At the ωB97X-D3(BJ) level, the gas-phase ligand exchange Ta(CH3)3Cl2 + Zn(C2H5)2 → Ta(C2H5)(CH3)3Cl + Zn(C2H5)Cl shows a Ta-C distance (new bond in the first product) of 2.15 Å, a Ta-C Mayer bond order (new bond in the first product) of 1.05, a Hirshfeld charge on the Ta in the first product of 0.71 e, a Zn-Cl distance (new bond in the second product) of 2.11 Å, a Zn-Cl Mayer bond order (new bond in the second product) of 1.02 and a Hirshfeld charge on the Zn in the second product of 0.50 e.
At the ωB97X-D3(BJ) level, the reactant complex of the gas-phase protolysis Ta(CH3)3Cl2 + PH3 → Ta(CH3)2(PH2)Cl2 + CH4 (singlet) shows a Ta-C distance (bond that the reaction breaks) of 2.19 Å, a Ta-C Mayer bond order (bond that the reaction breaks) of 1.05, a H-P distance (bond that the reaction breaks) of 1.41 Å, a H-P Mayer bond order (bond that the reaction breaks) of 0.96, a Ta-P distance (bond that the reaction forms) of 2.60 Å and a Ta-P Mayer bond order (bond that the reaction forms) of 0.65.
At the ωB97X-D3(BJ) level, the gas-phase protolysis TaCp(CO)4 + HCl → TaCl(CO)4 + CpH shows a Ta-C distance (reacting bond in the first reactant) of 2.39 Å, a Ta-C Mayer bond order (reacting bond in the first reactant) of 1.89, a Hirshfeld charge on the Ta in the first reactant of 0.17 e, a H-Cl distance (reacting bond in the second reactant) of 1.28 Å and a H-Cl Mayer bond order (reacting bond in the second reactant) of 0.99.
According to ωB97X-D3(BJ), the homogeneous gas reaction in which Ta(CH3)3Cl2 and SiCl(CH3)3 swap ligands to yield Ta(CH3)2Cl3 and Si(CH3)4 has a Ta-C distance (reacting bond in the first reactant) of 2.14 Å, a Ta-C Mayer bond order (reacting bond in the first reactant) of 1.10, a Hirshfeld charge on the Ta in the first reactant of 0.68 e, a Si-Cl distance (reacting bond in the second reactant) of 2.08 Å, a Si-Cl Mayer bond order (reacting bond in the second reactant) of 1.09 and a Hirshfeld charge on the Si in the second reactant of 0.39 e.
At the ωB97X-D3(BJ) level, the reactant-side complex (gas-phase ligand exchange, TaH2(CH3)Cl2 + BH3 → TaH3Cl2 + BH2CH3) (singlet state) shows a Ta-C distance (bond that the reaction breaks) of 2.15 Å, a Ta-C Mayer bond order (bond that the reaction breaks) of 1.15, a B-H distance (bond that the reaction breaks) of 1.26 Å, a B-H Mayer bond order (bond that the reaction breaks) of 0.62, a Ta-H distance (bond that the reaction forms) of 2.02 Å and a Ta-H Mayer bond order (bond that the reaction forms) of 0.32.